Computed values

Al4In2PAs5 in Pm | WC (remark: doubtful: it includes the strain energy of another functional's geometry) | ΔH_mix relative to In6PAs5 (Pm) and Al6PAs5 (Pm): 11.31 meV per atom